Computed values

crystal & space group & functional & average DOS within approximately ±0.4 eV of the Fermi level [states/eV per atom] \\
\hline
orthorhombic TiMoSi$_4$C$_6$ & Pmm2 & r²SCAN & 0.227 \\
orthorhombic ZrIBr$_2$ & Ama2 & rev-vdW-DF2 & 0.678 \\